Simulation summary

## Y2PtSn6 in Cmmm
DFT (r2SCAN) results
atomic volume: 25.1 Å3/atom

## GeSb₂Te₄(101̄7) surface in R3m, rhombohedral
r2SCAN+rVV10 results
remark: may be polar
surface energy σ: 0.40 J m-2

## BaCd₄Al₁₂Se₉S₁₂ in Fmm2, orthorhombic
r2SCAN+rVV10 results
magnetization M: 0.00 μB per atom

## SnAs₂O₆ in P3̄1m, trigonal
G0W0 with spin-orbit coupling results
calculated E_gap: 3.58 eV

## ZnAs₂O₄ in Pnma, orthorhombic
r2SCAN+rVV10, with faces that a learned potential relaxed and DFT didn't results
energy of formation of a 5 nm nanocrystal based on surface slabs optimised with an ML potential instead of DFT: -1.340 eV/atom

## V₃Pd₂₅In₄ in Fm3̄m, cubic
DFT (r2SCAN) results
rigidity modulus: 50 GPa
Young's modulus: 136 GPa

## Sc₇Co₈Sn₇ in R3, rhombohedral
DFT (r2SCAN) results
E_f: -0.37 eV/atom

## TiNi₂Pt in P4/mmm, tetragonal
DFT (r2SCAN) results
E_f: -0.66 eV/atom

## PbCl4 in C2/c
G₀W₀@r2SCAN (with r2SCAN's spin-orbit coupling added) results
calculated minimum direct band gap (G0W0+SOC): 4.01 eV
calculated difference between the direct and fundamental band gaps (G0W0+SOC): 0.00 eV

## Cs₁₂TiSn₃Te₁₂(011̄) surface in P1, triclinic
DFT (r2SCAN) results
surface energy σ: 0.18 J m-2

## Ba₂PdSn(100) surface in P2₁/m, monoclinic
DFT (r2SCAN) results
remark: perhaps lowered by a distortion
surface energy σ: 0.58 J m-2

## inverse spinel Cd₂SnO₄ in P4₁22, tetragonal
DFT (r2SCAN) results
remark: no self-trapped carrier was found
EST (electron): 0.00 eV

## MnFe₅Si₄ in Cmcm, orthorhombic
DFT (r2SCAN) results
E_f: -0.19 eV/atom

## CsTaTeO₆ in P4₁22, tetragonal
DFT (r2SCAN) results
crystallographic density Dx: 6.48 g/cm3
energy relative to competing phases: -84 meV per atom
cohesive energy per atom: 5.28 eV/atom

## CuCo₂O₃(OH) in P2₁/m, monoclinic
r2SCAN+U results
mean surface energy of the equilibrium morphology: 1.05 J m-2
relative area of the most exposed facet family in the Wulff construction: 47 %
Wulff shape flatness: 1.86
particle elongation (Gibbs–Wulff construction): 1.01
sphericity Ψ of the equilibrium particle shape: 0.80
nanoparticle formation energy (size 5 nm): -1.039 eV/atom

## PtSi₂ in Pnnm, orthorhombic
DFT (r2SCAN) results
K0: 161 GPa